Simulation summary

We ran sX-LDA on Xe (space group P63/mmc) (at 4.5 GPa) and found that its atomic volume is 38.4 Å³/atom.